Computed values

hybrid DFT (HSE06) gives Re substituting for Si in 2H-SiC (P63mc) (1 in 36) a theoretical energy gap between occupied and unoccupied states of 0.000 eV, a total magnetization of the cell of 1 μB and a maximum atom-resolved spin moment of 0.888 μB.

DFT (LDA) gives the point defect $\mathrm{In_{P}}^{×}$ in ordered InP$_{0.25}$As$_{0.5}$Sb$_{0.25}$ (P$\bar{4}$2m, tetragonal) (32-atom cell, from the pure elements) (remark: doubtful: it includes the strain energy of another functional's geometry) a defect formation enthalpy ΔH$_{f}$ of 1.50 eV.

vdW-DF-C09 predicts that the point defect $\mathrm{Mo_{Zr}}$ (8-fold site) in Zr$_{3}$GeO$_{8}$ (I$\bar{4}$2m, tetragonal) (1 in 6) has a total magnetization of the cell of 2 μB and a maximum atom-resolved spin moment of 1.558 μB.

DFT (r2SCAN) predicts that Cu$_{2}$Sb$_{2}$O$_{2}$SSe (P4mm, tetragonal) has an average electron effective mass of 0.23 m0.

PET-OMat-S (machine-learned potential) predicts that SnNb$_{4}$C$_{2}$S (P$\bar{6}$m2, hexagonal) has a compression modulus of 165 GPa.

SevenNet-l3i5 (machine-learned potential) predicts that the Ca-Ni compound CaNi$_{3}$ (R$\bar{3}$m, rhombohedral) has an atomic volume of 14.5 Å³ per atom.

HISS+SOC predicts that the (100) surface plane of La-Rh-Sn compound LaRhSn$_{3}$ (I4mm, tetragonal) (7.1 Å film) (remark: doubtful) has an electronic density of states near the Fermi level (within about 0.2 eV) of 0.393 states/eV per atom.

DFT-PBEsol predicts that Ti$_{2}$WC$_{2}$ (titanium tungsten carbide) (R3m, rhombohedral) has a c$_{33}$ of 475.5 GPa, a c$_{44}$ of 138.6 GPa and a ν$_{H}$ of 0.262.